Calculations on LiMgRh8Zn2Ga4 in I4/mmm with DFT (r2SCAN) yield a formation energy from the elements of -0.65 eV atom⁻¹.

With DFT (PBEsol), we obtain for tetragonal Ta-Mo-Co-Ni compound TaMoCo5Ni in P4/mmm, #123 a formation energy from the elements of -0.18 eV atom⁻¹.

With PET-MAD-S 1.6 (machine-learned potential), we obtain for tetragonal gold lithium antimonide Au2LiSb in P4/mmm, #123 a formation energy from the elements of -0.21 eV atom⁻¹.

With SCAN, we obtain for rhombohedral Mg3Be2Se2Te3 in R3m, #160 (remark: doubtful: it includes the strain energy of another functional's geometry) a formation energy from the elements of -0.82 eV atom⁻¹.

Calculations on monoclinic bismuth sulfide Bi3S4 in C2/m, #12 with rev-vdW-DF2 yield a formation energy from the elements of -0.39 eV atom⁻¹.

With DFT (r2SCAN), we obtain for orthorhombic vanadium silver carbide V5AgC2 in Immm, #71 a formation energy from the elements of -0.28 eV atom⁻¹.

With PET-OMat-S (machine-learned potential), we obtain for LaNi2B2C in I4/mmm a formation energy from the elements of -0.46 eV atom⁻¹.

Calculations on trigonal Co-Ni-Cu compound CoNi3Cu2 in P3m1, #156 with DFT (r2SCAN) (remark: doubtful: it includes the strain energy of another functional's geometry) yield a formation energy from the elements of 0.02 eV atom⁻¹.